Simulation summary

r²SCAN run on Hf9BiSi5 (space group Cmmm, #65), two dopants in close proximity finished: minimum distance between the two bismuth atoms = 2.862 angstrom
r²SCAN run on Pt14BiSi20 (space group Pm), middle pair finished: minimum distance between the two bismuth atoms = 3.954 angstrom